Q: What does PET-MAD-S 1.6 (machine-learned potential) give for BaZn2AlGa4 [Immm, No. 71] (remark: doubtful: the cell and its end members may not have kept one structure)?
A: The ΔE_mix vs. Immm BaZn2Al5 and Immm BaZn2Ga5 is -6.417 meV atom⁻¹.

Task: estimate the SOGGA11 result for Fe substituting for Al (next to 8 Al, 1 Cu, 2 Ti and 1 W) in Ti2WCuAl8 [Amm2] (1 in 24).
Answer: density of states within about 0.4 eV of the Fermi energy 0.448 states/eV per atom, spin polarization P close to the Fermi level -6.96 %, net μ_spin per cell 1.435 μB and largest atomic spin magnetic moment 1.464 μB

Task: estimate the DFT-HSE06 result for AcCuTeO6 [P312, No. 149].
Answer: largest atomic spin magnetic moment 1.101 μB

Q: What does r2SCAN+rVV10 give for Ti2PtNiAl2 [P-6m2, No. 187]?
A: The formation energy per atom is -0.7 eV atom⁻¹.